First-principles data

HISS predicts that substitutional O on the C sublattice with added H, close to the interface of SiO2 on 4H-SiC(11-20) (2.5 Å into the 4H-SiC from interface 1) (remark: one site in one model; the same calculation in HSE06 missed its lab check) has a transition level above valence band of 4H-SiC (+1/-1) of 3.05 eV.